{"formula": "MeCHO adsorbed on amorphous SiO2 with 4.1 OH per nm²", "case": "coverage 0.69 per nm², intact", "xc": "r²SCAN+rVV10", "remark": "one small patch, and a learned potential made the glass; the surface is metastable, as it has a lower form; at best metastable, as a reacted form is lower in r2SCAN+rVV10", "deformation energy of the substrate [eV]": 0.20, "adsorbate preparation energy [eV]": 0.02, "interaction energy of the strained adsorbate and surface in the distortion/interaction analysis [eV]": -1.20, "non-local dispersion part of the adsorption energy [eV]": -0.22}
{"formula": "Ru(EtCp)2 adsorbed on bare rutile SnO2(110)", "case": "coverage 0.78 per nm², intact", "xc": "r²SCAN+rVV10", "deformation energy of the substrate [eV]": 0.32, "adsorbate preparation energy [eV]": 0.38, "interaction energy of the strained adsorbate and surface in the distortion/interaction analysis [eV]": -2.43, "non-local dispersion part of the adsorption energy [eV]": -0.81}
{"formula": "MoCl5/hydroxylated anatase TiO2(001), terminal OH density 4.7 nm⁻²", "case": "coverage 0.78 per nm², intact", "xc": "r²SCAN+rVV10", "remark": "the real surface's reconstruction is left out", "deformation energy of the substrate [eV]": 0.43, "adsorbate preparation energy [eV]": 0.58, "interaction energy of the strained adsorbate and surface in the distortion/interaction analysis [eV]": -2.39, "non-local dispersion part of the adsorption energy [eV]": -0.46, "adsorption ΔZPE [eV]": 0.02, "highest normal-mode wavenumber of the adsorbate in the harmonic approximation [cm-1]": 407}
{"formula": "MoO2Cl2 bound to hydroxylated bixbyite-phase In2O3(111), areal density of bridging OH 3.4/nm²", "case": "coverage 0.56 per nm², intact", "xc": "r²SCAN+rVV10", "remark": "a bond of the surface opens", "deformation energy of the substrate [eV]": 4.11, "adsorbate preparation energy [eV]": 2.50, "interaction energy of the strained adsorbate and surface in the distortion/interaction analysis [eV]": -9.42, "non-local dispersion part of the adsorption energy [eV]": -0.51, "adsorption ΔZPE [eV]": 0.03, "highest normal-mode wavenumber of the adsorbate in the harmonic approximation [cm-1]": 1003}
{"formula": "HfCp(NMe2)3 adsorbed on diamond(100)-(2×1), with one H on each dimer atom", "case": "coverage 0.99 per nm², intact", "xc": "r²SCAN+rVV10", "deformation energy of the substrate [eV]": 0.00, "adsorbate preparation energy [eV]": 0.08, "interaction energy of the strained adsorbate and surface in the distortion/interaction analysis [eV]": -0.79, "non-local dispersion part of the adsorption energy [eV]": -0.70}
{"formula": "(1,3-cyclohexadiene)(methylcyclopentadienyl)iridium adsorbed on hydroxylated α-Al2O3(0001), with 15.3 bridging OH per nm²", "case": "coverage 0.73 per nm², intact", "xc": "r²SCAN+rVV10", "deformation energy of the substrate [eV]": 0.02, "adsorbate preparation energy [eV]": 0.01, "interaction energy of the strained adsorbate and surface in the distortion/interaction analysis [eV]": -0.91, "non-local dispersion part of the adsorption energy [eV]": -0.51}
{"formula": "adsorbed H2O on fluorinated monoclinic-phase HfO2(001) with a bridging F density of 7.6 nm⁻²", "case": "coverage 0.95 per nm², intact", "xc": "r²SCAN+rVV10", "remark": "one of several forms of this termination; the surface is metastable, as it has a lower form", "deformation energy of the substrate [eV]": 0.27, "adsorbate preparation energy [eV]": 0.04, "interaction energy of the strained adsorbate and surface in the distortion/interaction analysis [eV]": -1.67, "non-local dispersion part of the adsorption energy [eV]": -0.15, "adsorption ΔZPE [eV]": 0.12, "highest normal-mode wavenumber of the adsorbate in the harmonic approximation [cm-1]": 3812}
{"formula": "N2O adsorbed on Ge(100)-(2×1), with one Cl on each dimer atom", "case": "coverage 0.78 per nm², intact", "xc": "r²SCAN+rVV10", "deformation energy of the substrate [eV]": 0.09, "adsorbate preparation energy [eV]": 0.00, "interaction energy of the strained adsorbate and surface in the distortion/interaction analysis [eV]": -0.38, "non-local dispersion part of the adsorption energy [eV]": -0.21, "adsorption ΔZPE [eV]": 0.03, "highest normal-mode wavenumber of the adsorbate in the harmonic approximation [cm-1]": 2357}
{"formula": "H2O adsorbed on AlN(0001), with OH on three in four of the top Al atoms and H2O on the rest", "case": "coverage 1.00 per nm², intact", "xc": "r²SCAN+rVV10", "remark": "the slab has an unscreened polarization field; the surface is metastable, as it has a lower form", "deformation energy of the substrate [eV]": 2.14, "adsorbate preparation energy [eV]": 0.17, "interaction energy of the strained adsorbate and surface in the distortion/interaction analysis [eV]": -3.14, "non-local dispersion part of the adsorption energy [eV]": -0.11, "adsorption ΔZPE [eV]": 0.14, "highest normal-mode wavenumber of the adsorbate in the harmonic approximation [cm-1]": 2920}
{"formula": "HCl on clean GaP(110)", "case": "coverage 0.80 per nm², intact", "xc": "r²SCAN+rVV10", "remark": "at best metastable, as a reacted form is lower in r2SCAN+rVV10", "deformation energy of the substrate [eV]": 0.03, "adsorbate preparation energy [eV]": 0.00, "interaction energy of the strained adsorbate and surface in the distortion/interaction analysis [eV]": -0.39, "non-local dispersion part of the adsorption energy [eV]": -0.13, "adsorption ΔZPE [eV]": 0.04, "highest normal-mode wavenumber of the adsorbate in the harmonic approximation [cm-1]": 2877}
{"formula": "SiHMe3 adsorbed on bare NiSi(010), in the setting Pnma, whose b is the shortest axis", "case": "coverage 0.89 per nm², intact", "xc": "r²SCAN+rVV10", "remark": "the thin slab distorts; the surface is metastable, as it has a lower form", "deformation energy of the substrate [eV]": 0.09, "adsorbate preparation energy [eV]": 0.12, "interaction energy of the strained adsorbate and surface in the distortion/interaction analysis [eV]": -1.10, "non-local dispersion part of the adsorption energy [eV]": -0.36}
{"formula": "AlMe2(OiPr) adsorbed on TiN(111), with a full layer of NH in the places of the next N", "case": "coverage 1.08 per nm², intact", "xc": "r²SCAN+rVV10", "remark": "an idealized termination", "deformation energy of the substrate [eV]": 0.92, "adsorbate preparation energy [eV]": 1.02, "interaction energy of the strained adsorbate and surface in the distortion/interaction analysis [eV]": -3.31, "non-local dispersion part of the adsorption energy [eV]": -0.59}
{"formula": "HCl adsorbed on the clean, buckled-dimer Si(100)-p(2×2) surface", "case": "coverage 0.85 per nm², intact", "xc": "r²SCAN+rVV10", "remark": "at best metastable, as a reacted form is lower in r2SCAN+rVV10", "deformation energy of the substrate [eV]": 0.08, "adsorbate preparation energy [eV]": 0.03, "interaction energy of the strained adsorbate and surface in the distortion/interaction analysis [eV]": -0.52, "non-local dispersion part of the adsorption energy [eV]": -0.13, "adsorption ΔZPE [eV]": 0.03, "highest normal-mode wavenumber of the adsorbate in the harmonic approximation [cm-1]": 2368}
{"formula": "HF on β-Si3N4(0001) terminated by 6.0 Si-H plus 6.0 NH per nm²", "case": "coverage 0.67 per nm², intact", "xc": "r²SCAN+rVV10", "deformation energy of the substrate [eV]": 0.09, "adsorbate preparation energy [eV]": 0.12, "interaction energy of the strained adsorbate and surface in the distortion/interaction analysis [eV]": -0.73, "non-local dispersion part of the adsorption energy [eV]": -0.11, "adsorption ΔZPE [eV]": 0.08, "highest normal-mode wavenumber of the adsorbate in the harmonic approximation [cm-1]": 2708}
{"formula": "atomic O adsorbed on InP(100)-(2×2), ending in P dimers with one H each", "case": "coverage 0.72 per nm²", "xc": "r²SCAN+rVV10", "remark": "a bond of the surface opens", "deformation energy of the substrate [eV]": 0.69, "interaction energy of the strained adsorbate and surface in the distortion/interaction analysis [eV]": -6.11, "non-local dispersion part of the adsorption energy [eV]": -0.06, "adsorption ΔZPE [eV]": 0.09, "highest normal-mode wavenumber of the adsorbate in the harmonic approximation [cm-1]": 990}
{"formula": "SiMe3(NMe2) adsorbed on bare cubic TaN(100), distorted", "case": "coverage 0.65 per nm², intact", "xc": "r²SCAN+rVV10", "remark": "the thin slab distorts; the surface is metastable, as it has a lower form; at best metastable, as a reacted form is lower in r2SCAN+rVV10", "deformation energy of the substrate [eV]": 0.22, "adsorbate preparation energy [eV]": 0.40, "interaction energy of the strained adsorbate and surface in the distortion/interaction analysis [eV]": -2.04, "non-local dispersion part of the adsorption energy [eV]": -0.76}
{"formula": "SiMe3(OH) adsorbed on bare Mo(110)", "case": "coverage 0.89 per nm², intact", "xc": "r²SCAN+rVV10", "deformation energy of the substrate [eV]": 0.08, "adsorbate preparation energy [eV]": 0.09, "interaction energy of the strained adsorbate and surface in the distortion/interaction analysis [eV]": -1.33, "non-local dispersion part of the adsorption energy [eV]": -0.42}
{"formula": "CF3COOH adsorption complex on clean Ir(111)", "case": "coverage 0.98 per nm², intact", "xc": "r²SCAN+rVV10", "deformation energy of the substrate [eV]": 0.17, "adsorbate preparation energy [eV]": 2.94, "interaction energy of the strained adsorbate and surface in the distortion/interaction analysis [eV]": -4.05, "non-local dispersion part of the adsorption energy [eV]": -0.51}
{"formula": "HF adsorption complex on clean Ta(110)", "case": "coverage 0.81 per nm², intact", "xc": "r²SCAN+rVV10", "remark": "at best metastable, as a reacted form is lower in r2SCAN+rVV10", "deformation energy of the substrate [eV]": 0.08, "adsorbate preparation energy [eV]": 0.10, "interaction energy of the strained adsorbate and surface in the distortion/interaction analysis [eV]": -0.60, "non-local dispersion part of the adsorption energy [eV]": -0.09, "adsorption ΔZPE [eV]": 0.00, "highest normal-mode wavenumber of the adsorbate in the harmonic approximation [cm-1]": 2800}
{"formula": "Hf(OMe)4 adsorbed on 4H-SiC(0001), with one OH on each top Si atom", "case": "coverage 1.02 per nm², intact", "xc": "r²SCAN+rVV10", "remark": "an idealized termination", "deformation energy of the substrate [eV]": 0.91, "adsorbate preparation energy [eV]": 1.67, "interaction energy of the strained adsorbate and surface in the distortion/interaction analysis [eV]": -4.45, "non-local dispersion part of the adsorption energy [eV]": -0.70}
{"formula": "HCl adsorption complex on clean Ru(0001)", "case": "coverage 0.99 per nm², intact", "xc": "r²SCAN+rVV10", "remark": "at best metastable, as a reacted form is lower in r2SCAN+rVV10", "deformation energy of the substrate [eV]": 0.04, "adsorbate preparation energy [eV]": 0.00, "interaction energy of the strained adsorbate and surface in the distortion/interaction analysis [eV]": -0.50, "non-local dispersion part of the adsorption energy [eV]": -0.20, "adsorption ΔZPE [eV]": 0.03, "highest normal-mode wavenumber of the adsorbate in the harmonic approximation [cm-1]": 2745}
{"formula": "adsorbed TiCl4 on fluorinated monoclinic-phase ZrO2(001) with a bridging F density of 7.5 nm⁻²", "case": "coverage 0.93 per nm², intact", "xc": "r²SCAN+rVV10", "deformation energy of the substrate [eV]": 0.88, "adsorbate preparation energy [eV]": 1.57, "interaction energy of the strained adsorbate and surface in the distortion/interaction analysis [eV]": -4.41, "non-local dispersion part of the adsorption energy [eV]": -0.53, "adsorption ΔZPE [eV]": 0.03, "highest normal-mode wavenumber of the adsorbate in the harmonic approximation [cm-1]": 651}
{"formula": "CF2 adsorption complex on clean Ti(0001)", "case": "coverage 0.84 per nm², intact", "xc": "r²SCAN+rVV10", "remark": "the slab's magnetism is unchecked; the slab's magnetism is probably much exaggerated; at best metastable, as a reacted form is lower in r2SCAN+rVV10", "deformation energy of the substrate [eV]": 0.16, "adsorbate preparation energy [eV]": 0.74, "interaction energy of the strained adsorbate and surface in the distortion/interaction analysis [eV]": -4.10, "non-local dispersion part of the adsorption energy [eV]": -0.20, "adsorption ΔZPE [eV]": 0.02, "highest normal-mode wavenumber of the adsorbate in the harmonic approximation [cm-1]": 783}
{"formula": "CNMe adsorbed on bare Cu(111)", "case": "coverage 1.14 per nm², intact", "xc": "r²SCAN+rVV10", "deformation energy of the substrate [eV]": 0.04, "adsorbate preparation energy [eV]": 0.34, "interaction energy of the strained adsorbate and surface in the distortion/interaction analysis [eV]": -1.84, "non-local dispersion part of the adsorption energy [eV]": -0.26, "adsorption ΔZPE [eV]": 0.01, "highest normal-mode wavenumber of the adsorbate in the harmonic approximation [cm-1]": 3102}
{"formula": "CF3COOH adsorbed on bare C54-TiSi2(001)", "case": "coverage 0.64 per nm², intact", "xc": "r²SCAN+rVV10", "remark": "the thin slab distorts; the surface is metastable, as it has a lower form", "deformation energy of the substrate [eV]": 0.19, "adsorbate preparation energy [eV]": 3.48, "interaction energy of the strained adsorbate and surface in the distortion/interaction analysis [eV]": -6.35, "non-local dispersion part of the adsorption energy [eV]": -0.38}
{"formula": "HNMe2 adsorbed on a free monolayer of MoS2, with one top S in 16 missing", "case": "coverage 0.72 per nm², intact", "xc": "r²SCAN+rVV10", "deformation energy of the substrate [eV]": 0.00, "adsorbate preparation energy [eV]": 0.00, "interaction energy of the strained adsorbate and surface in the distortion/interaction analysis [eV]": -0.39, "non-local dispersion part of the adsorption energy [eV]": -0.23}